Computed values

With r2SCAN+rVV10 with HSE06 band edges, we obtain for Au(111) deposited on YF3(111) an n-type Schottky barrier height of 4.85 eV.
Calculations on Im-3m Mo(110) on P2/c ScTaO4(110), fit 3 with r2SCAN+rVV10 with HSE06 band edges (remark: this method failed a lab check: a barrier's change between two metals on one substrate) yield an n-type Schottky barrier height of 1.55 eV and a p-type Schottky barrier height of 4.24 eV.
With DFT-r2SCAN, we obtain for LaSi2 on BeTe(110) an interfacial energy γ of -0.0822 J m-2.
With r2SCAN+rVV10, we obtain for P21/m PbTi3O7(100) on Fm-3m PrN(100) a work per unit area to separate the interface into two free surfaces of 0.966 J m-2, a minimum atom–atom distance between film and substrate of 2.30 Å and an interface dipole Δ of 0.142 eV.
With DFT-r2SCAN, we obtain for NaCl-type protactinium monocarbide a formation energy from the elements of -0.57 eV per atom.
With DFT-r2SCAN, we obtain for (Na,Ti)Ox-inserted amorphous SiO2/HfO2 (inserted cations: 50% Na, 50% Ti) (remark: a learned potential made the glass) a Vt shift of -0.970 V, a change in thickness on adding the layer of 1.99 Å and a formation energy E_f per cation (crystalline oxide reference) of -0.705 eV.
With r2SCAN+rVV10, we obtain for V3B4(001) [Immm] on a ZnAl2Se4(100) [I-4] substrate (remark: this method failed a lab check: work of separation) a work per unit area to separate the interface into two free surfaces of 1.59 J m-2.
With r2SCAN+rVV10, we obtain for R-3c LaAlO3(11-20) on P-4m2 AlInAs2(100) [zincblende (110)] a work per unit area to separate the interface into two free surfaces of 1.20 J m-2, a minimum atom–atom distance between film and substrate of 1.79 Å and an interface dipole Δ of -1.09 eV.
With r2SCAN+rVV10, we obtain for 1L-SnS/1L-Bi2Se3 (remark: unreliable, as it has next to no gap) an interfacial binding energy (Eb) of 17.6 meV Å⁻², an interlayer spacing of 3.22 Å and an interface dipole Δ of -0.243 eV.
Calculations on monoclinic ordered MgSiAs0.5P1.5 (space group C2) with DFT-HSE06 yield a calculated band gap Eg of 1.93 eV.
Calculations on Fm-3m Ba2MgWO6(110) on Imma MgB7(010) with r2SCAN+rVV10 yield a work per unit area to separate the interface into two free surfaces of 1.94 J m-2, a minimum atom–atom distance between film and substrate of 1.47 Å and an interface dipole Δ of -0.587 eV.
With r2SCAN+rVV10, we obtain for SrN2O6(100) [Pa-3] on a ZnS(100) [F-43m] substrate a work per unit area to separate the interface into two free surfaces of 0.362 J m-2, a minimum atom–atom distance between film and substrate of 2.20 Å and an interface dipole Δ of 0.217 eV.